Calculations on the reaction 1/2 I2(g) → I(surface) on I-covered RuAl(110) at a coverage of 8.0 I atoms/nm², starting from the clean surface (1.00 nm² cell) with r2SCAN+rVV10 (remark: this method missed its lab check; r2SCAN+rVV10's magnetism here may be an artefact) yield a mean reaction energy (from zero up to this coverage) of -1.87 eV and a mean reaction energy (from 4.0 per nm² up to this coverage) of -1.37 eV.

Calculations on a complex of zinc on the gallium site and a missing oxygen atom in InGaZnO4 in P2/m (Ga and Zn ordered in rows, charge +1, on the O site with 2 Ga at 1.88 to 2.15 Å and 2 Zn at 1.97 Å, atom: O with 1 Zn at 1.94 Å and 3 In at 2.19 to 2.22 Å, 1.9 Å from the defect) with r²SCAN yield a Bader charge of O (ground state) of -1.28 e and a change in the Bader charge of O (from the perfect crystal) of 0.02 e.

Calculations on the aqueous equilibrium [PtCl2(H2O)2] + Cl⁻ ⇌ [PtCl3(H2O)]⁻ + H2O with ωB97M-V/SMD//B3LYP-D4 with no outer waters (remark: this method missed its lab check; the method's mean absolute error on like measurements is 8.1 log units) yield a log10 of the binding constant at 25 °C of 11.0 and a standard Gibbs energy of reaction at 25 °C of -62.9 kJ/mol.

Calculations on an O atom (bonded to 4 In at 2.14 to 2.30 Å) in amorphous 5:1:6 indium-gallium-zinc oxide (defect-free, quenched sample 3) with r2SCAN with semicore states (remark: such values missed their lab check; a learned potential made the glass) yield a quadrupole coupling C_Q of ¹⁷O of 2.95 MHz.

Calculations on interstitial molecular O2 in amorphous indium zinc oxide (In:Zn = 1:1) (at a site beside a void where it rests at charge 0 as a triplet O2 molecule, with O bonded to no metal, and O bonded to no metal) with HISS (remark: a learned potential made the glass; not checked against measurements, and a related check on crystals missed; one site in one model) yield a transition level below conduction band (0/-2) of 0.62 eV, a transition level below conduction band (0/-1) of 0.91 eV and a transition level below conduction band (-1/-2) of 0.33 eV.

With DD-PBE0 on HSE06 geometries, we obtain for substitutional iron on the hafnium site in HfZrO4 in Pc (polar orthorhombic phase, Hf and Zr in alternate (001) planes, charge +2, spin 2, about C1 symmetry, nucleus: O with 1 Fe at 1.88 Å, 1 Hf at 2.16 Å and 1 Zr at 2.33 Å, 1.88 Å from the atom with the most spin) (remark: a lower, rearranged state exists; the ground state is unsure) an isotropic ¹⁷O hyperfine coupling a of -14.7 MHz, an axial ¹⁷O hyperfine coupling b (A∥ = a + 2b) of -19.1 MHz and a net spin on the atom (in its Voronoi cell) of 0.441 electrons.

Calculations on the reaction SiF3I* → SiF2I* + F* on Si-terminated MnP-type RhSi(011) (axes b < a < c) with RPBE//rev-vdW-DF2 (remark: not checked against measurements) yield a reaction energy (each species adsorbed separately) of -1.04 eV.

With HSE06 on r2SCAN geometries, we obtain for an O atom (bonded to 3 Ga at 1.83 to 2.05 Å) (the lower in coupling of 2 such) in amorphous In-Ga oxide (In:Ga = 1:1) (defect-free, quenched sample 3) (remark: such values missed their lab check; a learned potential made the glass) a quadrupole coupling C_Q of ¹⁷O of 4.88 MHz.

Calculations on a C atom (bonded to 3 H and Si; one of 3 alike) of intact adsorbed SiHMe3 on bare NiSi(010), in the setting Pnma, whose b is the shortest axis (coverage 0.89 per nm²) with r2SCAN on r2SCAN+rVV10 geometries (remark: the thin slab distorts; the surface is metastable, as it has a lower form) yield a Bader charge of C (ground state) of -0.71 e and a range of the initial-state C 1s shifts over the like atoms (highest less lowest) of 0.07 eV.

With HSE06 ΔSCF on r2SCAN+rVV10 geometries, we obtain for a C atom (in a molecule with no bond to the surface; bonded to 2 H, N and C; one of 3 alike) of intact adsorbed NEt3 on amorphous SiO2 with a surface OH density of 4.1 nm⁻² (coverage 0.69 per nm²) (remark: its lab check passed, but had no case like this; one small patch, and a learned potential made the glass; the surface is metastable, as it has a lower form; at best metastable, as a reacted form is lower) a core-level C 1s binding energy (from the vacuum level of the adsorbate-free surface, calibrated to one measured line) of 291.32 eV.

With r2SCAN+rVV10, we obtain for a free-standing rutile (P42/mnm) TiO2(101) slab with 6 cation layers (2×1 cell, with 1 H2O taken up on each face per 50 Å² cell) (remark: not checked against measurements) an effective coordination number in cation layer 1 (counted from the surface, mean of both faces) of 4.5, an effective coordination number in cation layer 2 (counted from the surface, mean of both faces) of 5.7 and an effective coordination number in cation layer 3 (counted from the surface, mean of both faces) of 5.9.

Calculations on the reaction MoCp2H2 → MoH(C5H5)2* + H* (MoCp2H2 = bis(cyclopentadienyl)dihydridomolybdenum) on Cu (111), bare (0.88 nm² cell, gas at 10 Pa) with transition-state theory on rev-vdW-DF2//r2SCAN+rVV10 (remark: this method missed its lab check on sticking probabilities) yield a Arrhenius activation energy of the reaction from the adsorbed state (250 °C) of 0.56 eV, a log10 of the rate constant of the reaction from the adsorbed state in s⁻¹ (250 °C) of 7.9, a log10 of the reverse rate constant in s⁻¹ (250 °C) of 11.9 and a log10 of the reaction probability per collision (250 °C) of -0.1.

With transition-state theory on rev-vdW-DF2//r2SCAN+rVV10 (no better than guessing on published processes), we obtain for the initial uptake of bis(cyclopentadienyl)dihydridomolybdenum with no inhibitor on TiN(111), with a full layer of O in the places of the next N, and H on one O in three versus amorphous SiO2 with 4.1 OH per nm² (precursor at 10 Pa) (remark: this method missed its lab check on sticking probabilities; first steps on ideal surfaces, not a film's selectivity; one patch of a glass that a learned potential made; the slab has a lower form; this approach missed its lab check on selectivity; uptake on SiO2 may be too high; uptake on oxidised TiN is rough) a log10 of the uptake rate on oxidised TiN over that on SiO2 (350 °C) of -1.9.

With r2SCAN+rVV10, we obtain for single Ni atom on suspended monolayer h-BN with a B monovacancy, 4% biaxial tension applied (remark: this method missed its lab check) a binding energy (at its deepest site, against the free atom, positive if bound) of 8.13 eV, an energy relative to the free atom (at the transition state for passing through) of -7.84 eV, an energy relative to bulk Ni (at its deepest site) of -3.28 eV, an energy relative to bulk Ni (at the transition state for passing through) of -2.99 eV, an energy relative to an adatom on the pristine sheet (at its deepest site) of -7.17 eV and an energy relative to an adatom on the pristine sheet (at the transition state for passing through) of -6.88 eV.

With ωB97X-D3(BJ), we obtain for the reactant-side complex (gas-phase ligand exchange, WF6 + AlCl3 → WClF5 + AlCl2F) (singlet) a Al-F distance (bond that the reaction forms) of 1.96 Å and a Al-F Mayer bond order (bond that the reaction forms) of 0.37.

With r2SCAN+rVV10, we obtain for TiCl4-adsorbed slab of hydroxylated tetragonal SrTiO3(001), SrO-ended, with 3.3/nm² OH bridging pairs of Sr and 3.3/nm² lattice OH (coverage 0.83 per nm², intact) (remark: the real surface's reconstruction is left out; the surface is metastable, as it has a lower form; a bond of the surface opens) a net Bader charge on the adsorbate of -0.57 e and a vacuum level shift on adsorption of 2.22 eV.